formula  functional  nearest surface Cu distance from adsorbate O [Å]  nearest surface Cu distance from adsorbate C [Å]  O-C bond length of the adsorbed species [Å]  max. C-C bond length (adsorbate) [Å]
cyclo[CH(O)CH2CHCHCHCHCH2CH] adsorbed on Cu(111)  rev-vdW-DF2  2.00  2.03  1.42  1.53